When KYHf2O6 (P4/mmm) is calculated with r2SCAN, the lattice constant a is 4.044 Å, the lattice constant c is 8.164 Å, the density is 7.227 g/cm³ and the mean distance to the nearest neighbour is 2.184 Å.
When BiSb<sub>7</sub>Te<sub>12</sub> (R3m, no. 160) ((0001) biaxial strain, ε = +1%) is calculated with PBE+D3(BJ), the lattice constant a is 8.661 Å, the lattice constant c is 29.53 Å, the density is 6.733 g/cm³, the mean distance to the nearest neighbour is 3.040 Å, the shortest distance from Bi to its first shell of neighbours is 3.090 Å and the longest distance from Bi to its first shell of neighbours is 3.198 Å.
We ran PBEsol on Li<sub>4</sub>Mg<sub>2</sub>SiSn (Cmm2, no. 35) (under uniaxial strain of +2% in the [001] direction) and found that its lattice constant a is 9.139 Å, its lattice constant b is 9.125 Å, its lattice constant c is 6.687 Å, its density is 2.658 g/cm³, its mean distance to the nearest neighbour is 2.714 Å and its shortest distance from Si to its first shell of neighbours is 2.771 Å.
When MgHfFe2Pt2 (Imm2) is calculated with PBE, the lattice constant a is 4.829 Å, the lattice constant b is 5.379 Å, the lattice constant c is 7.276 Å, the density is 12.38 g/cm³, the mean distance to the nearest neighbour is 2.620 Å and the shortest distance from Pt to its first shell of neighbours is 2.560 Å.
When TaSi<sub>4</sub>C<sub>5</sub> (P3m1, no. 156) ((0001) biaxial strain, ε = -0.75%) is calculated with r2SCAN, the lattice constant a is 3.114 Å, the lattice constant c is 13.11 Å, the density is 5.330 g/cm³, the mean distance to the nearest neighbour is 1.903 Å, the shortest distance from Ta to its first shell of neighbours is 2.027 Å and the longest distance from Ta to its first shell of neighbours is 2.162 Å.
We ran PBEsol on MgGeSb<sub>2</sub> (Pna2<sub>1</sub>, no. 33) ((001) biaxial strain, ε = -1%) and found that its lattice constant a is 7.529 Å, its lattice constant b is 8.922 Å, its lattice constant c is 7.342 Å, its density is 4.585 g/cm³, its mean distance to the nearest neighbour is 2.665 Å and its shortest distance from Ge to its first shell of neighbours is 2.622 Å.
We ran PBEsol on RuNiGe4 (R-3m) (+1% biaxial strain in the (11-20) plane) and found that its lattice constant a is 4.070 Å, its lattice constant c is 20.32 Å, its density is 7.790 g/cm³, its mean distance to the nearest neighbour is 2.470 Å, its shortest distance from Ni to its first shell of neighbours is 2.457 Å and its longest distance from Ni to its first shell of neighbours is 2.498 Å.
When Cu<sub>2</sub>NiSn (Amm2, no. 38) (under uniaxial strain of +1.5% in the [100] direction) is calculated with PBEsol, the lattice constant a is 4.316 Å, the lattice constant b is 5.403 Å, the lattice constant c is 9.169 Å, the density is 9.459 g/cm³, the mean distance to the nearest neighbour is 2.562 Å and the shortest distance from Cu to its first shell of neighbours is 2.510 Å.
When ordered Zr<sub>0.25</sub>Ti<sub>0.75</sub>O<sub>2</sub> (C2/m, no. 12) ((001) biaxial strain, ε = -1%) is calculated with LDA, the lattice constant a is 9.099 Å, the lattice constant b is 5.952 Å, the lattice constant c is 4.688 Å, the density is 4.747 g/cm³, the mean distance to the nearest neighbour is 1.938 Å and the shortest distance from Zr to its first shell of neighbours is 2.054 Å.
When Ga<sub>4</sub>AlAs<sub>2</sub>Sb<sub>3</sub> (R3m, no. 160) is calculated with PBEsol, the lattice constant a is 4.209 Å, the lattice constant c is 51.63 Å, the density is 5.163 g/cm³ and the mean distance to the nearest neighbour is 2.534 Å.
When Sr<sub>2</sub>ZrTiO<sub>6</sub> (Amm2, no. 38) (pressurized to 6 GPa) is calculated with PBEsol, the lattice constant a is 7.869 Å, the lattice constant b is 5.659 Å, the lattice constant c is 5.694 Å, the density is 5.374 g/cm³, the mean distance to the nearest neighbour is 2.055 Å and the shortest distance from Zr to its first shell of neighbours is 1.981 Å.
We ran PBEsol on 10H-ZnS ((0001) biaxial strain, ε = +1.5%) and found that its lattice constant a is 3.844 Å, its lattice constant c is 30.66 Å, its density is 4.123 g/cm³, its mean distance to the nearest neighbour is 2.326 Å, its shortest distance from Zn to its first shell of neighbours is 2.324 Å and its longest distance from Zn to its first shell of neighbours is 2.341 Å. Experimentally, unstrained ZnS (phase not stated) has a density of 4.079 g/cm³ (300 K). Experimentally, unstrained ZnS (wurtzite 10H, P63mc) has a = 3.824, c = 31.2 Å.
When ZnAl<sub>2</sub>O<sub>4</sub> spinel (Fd-3m, no. 227) is calculated with PBE, the lattice constant a is 8.177 Å, the density is 4.454 g/cm³ and the mean distance to the nearest neighbour is 1.939 Å. As measured, it has a = 8.099 Å (spinel) and a density of 4.5 g/cm³.
We ran PBEsol on ordered Na<sub>0.75</sub>Li<sub>0.25</sub>S (P3m1, no. 156) and found that its lattice constant a is 4.345 Å, its lattice constant c is 19.91 Å, its density is 2.083 g/cm³, its mean distance to the nearest neighbour is 2.484 Å, its shortest distance from Na to its first shell of neighbours is 2.732 Å and its longest distance from Na to its first shell of neighbours is 2.906 Å.
We ran PBEsol on NiSi (F-43m) (at 12 GPa) and found that its lattice constant a is 4.933 Å, its density is 4.800 g/cm³ and its mean distance to the nearest neighbour is 2.136 Å. Experimentally, NiSi (Pnma) at ambient pressure has a density of 5.92 g/cm³.
When Ti<sub>3</sub>TaCo<sub>12</sub> (R-3m, no. 166) ((0001) biaxial strain, ε = -1.2%) is calculated with LDA, the lattice constant a is 4.898 Å, the lattice constant c is 24.42 Å, the density is 10.13 g/cm³, the mean distance to the nearest neighbour is 2.443 Å, the shortest distance from Ti to its first shell of neighbours is 2.449 Å and the longest distance from Ti to its first shell of neighbours is 2.481 Å.